We ran PBEsol on neutral V$_{\mathrm{Sc}}$ (site 1 of 2) in monoclinic Sc$_6$Ge$_2$PTe$_3$ in C2/m, monoclinic (36-atom supercell, referenced to the pure elements) and found that its defect formation enthalpy ΔH$_f$ is 3.69 eV. When a neutral As vacancy (site 4 of 5) in B6As5Sb in Pm (48-atom cell, from the pure elements) is calculated with PBEsol, the defect formation enthalpy ΔH$_f$ is 5.82 eV.